optB88-vdW predicts that copper-site zinc (ZnCu) (site 2 of 3) in eta2-AlCu (C2/m, #12) (6.67% Zn) has an electronic density of states near the Fermi level (within about 0.4 eV) of 0.217 states/eV per atom.

Measurements on CdSe (P63mc) find an ionisation energy of 6.65 eV. PBE+D4 predicts that the (112̄0) surface plane of wurtzite CdSe (P6₃mc, #186) (10.8 Å film) has a VBM depth below vacuum of 5.81 eV.

PBE gives the (100) surface plane of AgIn (C2/m, #12) (9.8 Å film) a surface formation energy of 0.45 J m⁻².

LDA (VWN) predicts that a two-dimensional structure of 2H-S₂V (4 layers) has an electronic density of states near the Fermi level (within about 0.2 eV) of 0.980 states/eV per atom and a maximum site-projected spin moment of 0.000 μ_B.